Computed values

formula & case & theory & remark & energy to detach one atom as an isolated adatom [eV] \\
\hline
Fe_4 on hydroxylated m-HfO2(-111) (2.3 terminal and 2.3 bridging OH groups per nm²) & most stable structure located, not reacted with the substrate & rev-vdW-DF2 & the same calculation in r2SCAN+rVV10 missed its lab check; may include a change of the surface itself; rests on an intact structure that is metastable against reacting with the surface & 1.69 \\